First-principles data

Q: What does DFT (r2SCAN) give for Y6Zn23(110) (space group Fm-3m) (a half layer of Zn termination above 2 Y)?
A: The vacuum work function is 3.64 eV.

Task: estimate the DFT (r2SCAN) result for Ti3Ni4Zn(0001) (space group R-3m) (Ni termination above Ti).
Answer: vacuum work function 4.07 eV

Task: estimate the DFT (r2SCAN) result for Cr2AlB2 MAB phase(010) (Al termination above Cr).
Answer: vacuum work function 3.59 eV

Q: What does DFT (r2SCAN) give for DyAgPb(0001) (space group P6_3mc) (a half layer of Dy termination above Pb)?
A: The vacuum work function is 2.93 eV.

Q: What does DFT (r2SCAN) give for HfNi2Si2(101) (space group I4/mmm) (Ni termination above Si)?
A: The vacuum work function is 4.93 eV.

Q: What does DFT (r2SCAN) give for Cr2VTe4(20-1) (space group C2/m) (Te termination above Cr, Te and V)?
A: The vacuum work function is 4.85 eV.

Task: estimate the DFT (r2SCAN) result for the (10-10) surface of CrNb3S6 (space group P6322) (ending in half a plane of Nb2S4 over CrNb2S4).
Answer: vacuum work function 4.42 eV

Q: What does DFT (r2SCAN) give for Mo3B2(110) (space group P4/mbm) (Mo termination above 2 Mo)?
A: The vacuum work function is 4.79 eV.

Q: What does DFT (r2SCAN) give for the (111) surface of Co2TiSi (space group Fm-3m) (ending in Ti over Co)?
A: The vacuum work function is 2.88 eV.

Q: What does DFT (r2SCAN) give for Fe3Ni(11-20) (space group R-3m) (FeNi termination above 2 Fe)?
A: The vacuum work function is 4.59 eV.

Q: What does r2SCAN+rVV10 give for Sr10Bi4O3(001) (space group I4/mmm) (O termination above 2 Sr)?
A: The vacuum work function is 3.36 eV.

Task: estimate the DFT (r2SCAN) result for neodymium tetraboride(110) (space group P4/mbm) (B termination above 2 B).
Answer: vacuum work function 4.71 eV

Task: estimate the DFT (r2SCAN) result for the (111) surface of CrRh3 (space group Pm-3m) (ending in CrRh3 over CrRh3).
Answer: vacuum work function 4.83 eV

Q: What does DFT (r2SCAN) give for the (001) surface of Sr2ScIrO6 (space group C2/m) (ending in O over Sr)?
A: The vacuum work function is 4.54 eV.

Task: estimate the DFT (r2SCAN) result for the (0001) surface of Zr6RuTe2 (space group P-62m) (ending in Zr3Ru over Zr3Te2).
Answer: vacuum work function 3.56 eV

Q: What does DFT (r2SCAN) give for MgWRu2(100) (space group Fm-3m) (a half layer of Ru termination above MgW)?
A: The vacuum work function is 3.80 eV.

Measurements on Ti (hcp, P63/mmc) find a work function of 4.33 eV.
Task: estimate the DFT (r2SCAN) result for titanium(010) (space group Fmmm) (Ti termination above Ti).
Answer: vacuum work function 4.01 eV

Q: What does DFT (r2SCAN) give for the (10-10) surface of YZn5 (space group P6/mmm) (ending in half a plane of Zn over 2 Zn)?
A: The vacuum work function is 4.39 eV.

Q: What does r2SCAN+rVV10 give for the (11-20) surface of Ba3YMnS6 (space group R-3c) (ending in 2 Ba over 2 S)?
A: The vacuum work function is 3.21 eV.

Q: What does DFT (r2SCAN) give for ordered CoGa0.5Al0.5(100) (space group Fm-3m) (a half layer of GaAl termination above 2 Co)?
A: The vacuum work function is 4.44 eV.

Task: estimate the DFT (r2SCAN) result for the (001) surface of ScHf3S6 (space group C2/m) (ending in Hf over 3 S).
Answer: vacuum work function 2.85 eV

Task: estimate the DFT (r2SCAN) result for the (100) surface of Ti3Cu3O (space group Fd-3m) (ending in Cu2O2 over 2 Cu).
Answer: vacuum work function 4.14 eV

Task: estimate the DFT (r2SCAN) result for YbHgPb(11-20) (space group P6_3/mmc) (YbHgPb termination above YbHgPb).
Answer: vacuum work function 3.96 eV

Task: estimate the r2SCAN+rVV10 result for La2InBi5(110) (space group Cmmm) (La termination above Bi).
Answer: vacuum work function 3.31 eV